PBEsol gives randomly distributed substitutional N on Rh sites in rhodium monosilicide (Pnma, no. 62) (Rh-site fraction 12%, overall site fraction 6.0/100) (remark: many defects may have changed form on relaxing) a typical dNN(N–N) of 2.87 Å, a typical dNN(N→Rh) of 2.35 Å, a typical dNN(N→Si) of 1.77 Å, a typical dNN(Rh–Rh) of 2.83 Å, a typical dNN(Rh→Si) of 2.38 Å and a typical dNN(Si–Si) of 2.64 Å.